the (10-12)[1-210] symmetric tilt grain boundary in AlB2-type TiB2 / r2SCAN meta-GGA / shortest B–B interatomic distance 1.68 Å / minimum B–Ti separation 2.21 Å / shortest Ti–Ti interatomic distance 2.78 Å